CH<sub>3</sub> adsorbed on (10-11)-oriented ε-TaN terminated by nitrogen atoms by r²SCAN+rVV10//rev-vdW-DF2 (remark: the same calculation in rev-vdW-DF2 missed its lab check on binding energies) => harmonic ΔG<sub>ads</sub> at 200 °C, 10 Pa -1.55 eV, harmonic ΔG<sub>ads</sub> at 300 °C, 10 Pa -1.32 eV, harmonic ΔG<sub>ads</sub> at 400 °C, 10 Pa -1.10 eV
Al(C<sub>2</sub>H<sub>5</sub>)F<sub>2</sub> adsorbate on the Al/Rh-terminated RhAl(110) facet by RPBE//rev-vdW-DF2 (remark: the same calculation in rev-vdW-DF2 missed its lab check on binding energies) => harmonic ΔG<sub>ads</sub> at 200 °C, 10 Pa 0.31 eV, harmonic ΔG<sub>ads</sub> at 300 °C, 10 Pa 0.59 eV, harmonic ΔG<sub>ads</sub> at 400 °C, 10 Pa 0.87 eV
CH<sub>3</sub>NH<sub>2</sub> adsorbate on the Co/Si-terminated CoSi<sub>2</sub>(110) facet by RPBE//rev-vdW-DF2 (remark: the same calculation in rev-vdW-DF2 missed its lab check on binding energies) => harmonic ΔG<sub>ads</sub> at 200 °C, 10 Pa 0.63 eV, harmonic ΔG<sub>ads</sub> at 300 °C, 10 Pa 0.87 eV, harmonic ΔG<sub>ads</sub> at 400 °C, 10 Pa 1.12 eV
AlH2(acac) adsorbed on Al-terminated θ-CuAl2(001), acac: acetylacetonate by r²SCAN+rVV10//rev-vdW-DF2 (remark: the same calculation in rev-vdW-DF2 missed its lab check on binding energies; the surface itself rearranges) => harmonic ΔG<sub>ads</sub> at 200 °C, 10 Pa -0.97 eV, harmonic ΔG<sub>ads</sub> at 300 °C, 10 Pa -0.65 eV, harmonic ΔG<sub>ads</sub> at 400 °C, 10 Pa -0.33 eV
SiBr<sub>2</sub>/Mo<sub>5</sub>Si<sub>3</sub>(110) (Si-terminated) by RPBE//rev-vdW-DF2 (remark: the same calculation in rev-vdW-DF2 missed its lab check on binding energies) => harmonic ΔG<sub>ads</sub> at 200 °C, 10 Pa -0.46 eV, harmonic ΔG<sub>ads</sub> at 300 °C, 10 Pa -0.20 eV, harmonic ΔG<sub>ads</sub> at 400 °C, 10 Pa 0.06 eV
SiF2 adsorbed on Si-terminated tetragonal WSi2(112) by rev-vdW-DF2 (remark: this method missed its lab check on binding energies) => harmonic ΔG<sub>ads</sub> at 200 °C, 10 Pa -0.53 eV, harmonic ΔG<sub>ads</sub> at 300 °C, 10 Pa -0.27 eV, harmonic ΔG<sub>ads</sub> at 400 °C, 10 Pa -0.02 eV
CH3C(CH2)OH adsorbed on Ru(0001) by r²SCAN+rVV10//rev-vdW-DF2 (remark: the same calculation in rev-vdW-DF2 missed its lab check on binding energies) => harmonic ΔG<sub>ads</sub> at 200 °C, 10 Pa -0.54 eV, harmonic ΔG<sub>ads</sub> at 300 °C, 10 Pa -0.26 eV, harmonic ΔG<sub>ads</sub> at 400 °C, 10 Pa 0.02 eV
Si3H8 adsorbed on Si/Ti-terminated C54-TiSi2(131) (axes a < b < c) by r²SCAN+rVV10//rev-vdW-DF2 (remark: the same calculation in rev-vdW-DF2 missed its lab check on binding energies) => harmonic ΔG<sub>ads</sub> at 200 °C, 10 Pa -0.97 eV, harmonic ΔG<sub>ads</sub> at 300 °C, 10 Pa -0.65 eV, harmonic ΔG<sub>ads</sub> at 400 °C, 10 Pa -0.33 eV
TiCl3 adsorbed on Al-terminated γ-TiAl(110) by rev-vdW-DF2 (remark: this method missed its lab check on binding energies) => harmonic ΔG<sub>ads</sub> at 200 °C, 10 Pa -1.39 eV, harmonic ΔG<sub>ads</sub> at 300 °C, 10 Pa -1.12 eV, harmonic ΔG<sub>ads</sub> at 400 °C, 10 Pa -0.85 eV
CH3NH2 adsorbed on Si-terminated ZrSi2(021) (axes c < a < b) by r²SCAN+rVV10//rev-vdW-DF2 (remark: the same calculation in rev-vdW-DF2 missed its lab check on binding energies) => harmonic ΔG<sub>ads</sub> at 200 °C, 10 Pa 0.14 eV, harmonic ΔG<sub>ads</sub> at 300 °C, 10 Pa 0.39 eV, harmonic ΔG<sub>ads</sub> at 400 °C, 10 Pa 0.63 eV
Al(N(CH<sub>3</sub>)<sub>2</sub>)3* on Al-terminated Al<sub>3</sub>Ti(110) by RPBE//rev-vdW-DF2 (remark: the same calculation in rev-vdW-DF2 missed its lab check on binding energies) => harmonic ΔG<sub>ads</sub> at 200 °C, 10 Pa 0.64 eV, harmonic ΔG<sub>ads</sub> at 300 °C, 10 Pa 0.96 eV, harmonic ΔG<sub>ads</sub> at 400 °C, 10 Pa 1.28 eV
CH<sub>3</sub>NCH<sub>2</sub>/Ni(111) by optB88-vdW//rev-vdW-DF2 (remark: the same calculation in rev-vdW-DF2 missed its lab check on binding energies) => harmonic ΔG<sub>ads</sub> at 200 °C, 10 Pa 0.01 eV, harmonic ΔG<sub>ads</sub> at 300 °C, 10 Pa 0.28 eV, harmonic ΔG<sub>ads</sub> at 400 °C, 10 Pa 0.54 eV
CuO/Cu(111) by optB88-vdW//rev-vdW-DF2 (remark: the same calculation in rev-vdW-DF2 missed its lab check on binding energies) => harmonic ΔG<sub>ads</sub> at 200 °C, 10 Pa -2.75 eV, harmonic ΔG<sub>ads</sub> at 300 °C, 10 Pa -2.50 eV, harmonic ΔG<sub>ads</sub> at 400 °C, 10 Pa -2.25 eV
BHF<sub>2</sub>/Ir(211) by optB88-vdW//rev-vdW-DF2 (remark: the same calculation in rev-vdW-DF2 missed its lab check on binding energies; some starts fell apart, so it may be short-lived) => harmonic ΔG<sub>ads</sub> at 200 °C, 10 Pa 0.75 eV, harmonic ΔG<sub>ads</sub> at 300 °C, 10 Pa 0.95 eV, harmonic ΔG<sub>ads</sub> at 400 °C, 10 Pa 1.15 eV
SiHF<sub>3</sub> on the Ru/Si-terminated CsCl-type RuSi(110) surface by rev-vdW-DF2 (remark: this method missed its lab check on binding energies; a pose with a barely broken bond is lower; some starts fell apart, so it may be short-lived) => harmonic ΔG<sub>ads</sub> at 200 °C, 10 Pa 0.90 eV, harmonic ΔG<sub>ads</sub> at 300 °C, 10 Pa 1.11 eV, harmonic ΔG<sub>ads</sub> at 400 °C, 10 Pa 1.32 eV
SiI<sub>3</sub>CH<sub>3</sub>/TaSi<sub>2</sub>(10-12) (Si-terminated) by rev-vdW-DF2 (remark: this method missed its lab check on binding energies) => harmonic ΔG<sub>ads</sub> at 200 °C, 10 Pa 0.68 eV, harmonic ΔG<sub>ads</sub> at 300 °C, 10 Pa 0.95 eV, harmonic ΔG<sub>ads</sub> at 400 °C, 10 Pa 1.22 eV